DFT results

formula, symmetry, system, theory, enthalpy of formation [eV atom⁻¹]
Tl5VO5, P1, no spin, r2SCAN+rVV10, -1.40